Calculations on Mg₂Ge₃O₈ (C2/m) with HSE06 hybrid DFT yield a calculated least direct gap of 5.60 eV and a calculated band gap with spin-orbit coupling of 5.32 eV.

With the RPA on the bulk modulus (on r2SCAN's orbitals), we obtain for CoB (Pnma) a bulk modulus by the RPA of 313.9 GPa.

With r2SCAN+DMFT at 600 K with a fixed double counting, paramagnetic, we obtain for Sn₆Mn₆Hf (P6/mmm) (double counting: fixed, kelvin: 600) a paramagnet's gap by DMFT of 0.0 eV, a paramagnet's largest lasting local moment along one axis by DMFT of 2.80 μB and a largest instantaneous local moment along one axis by DMFT of 3.18 μB.

Calculations on Ba10Cu5O17 (Immm) (double counting: following, bands: r2scan, kelvin: 600) with r2SCAN+DMFT at 600 K, paramagnetic yield a paramagnet's gap by DMFT of 0.0 eV, a mass enhancement by DMFT of 1.23, an electronic heat capacity coefficient γ by DMFT, per formula unit of 14.7 mJ/(mol K²), a lasting local moment by DMFT of 0.14 μB and an instantaneous local moment by DMFT of 0.939 μB.

Calculations on In₂LaBr₅ (Pnma) with GW (G0W0@HSE06) yield a calculated band gap of 4.17 eV.

With PBEsol+DMFT at 600 K with a fixed double counting, paramagnetic, we obtain for ZnMn₃C (Pm3̄m) a paramagnet's gap by DMFT of 0.0 eV, a largest instantaneous local moment along one axis by DMFT of 3.09 μB and a paramagnet's largest lasting local moment along one axis by DMFT of 2.71 μB.

With HSE06 hybrid DFT, we obtain for GaInMgTe₄ (I4̄) a calculated least direct gap of 2.16 eV and a calculated band gap with spin-orbit coupling of 1.85 eV.

Calculations on ThBC (P4₁22) with r2SCAN meta-GGA yield a volume of 15.2 Å³/atom.

Calculations on Os₂ThB₂ (Fddd) with r2SCAN meta-GGA yield a magnetic moment of 0.00 μB/atom.

With r2SCAN meta-GGA, we obtain for the (010) surface of Co2PS3 (P21) a surface energy of 0.76 J/m2.

With HSE06 hybrid DFT, we obtain for BiMg2FeO6 (R3) a calculated least direct gap of 2.69 eV.

Calculations on Ca2MnPt2 (Immm) with r2SCAN, by a search for non-collinear orders yield a net moment with spins free to turn of 0.00 μB per formula unit.